Within LDA (VWN), B$_{2}$NP [Pmn2$_{1}$, no. 31] (+5.4% shear strain between [100] and [010]) is found to have a theoretical E$_{g}$ of 0.00 eV.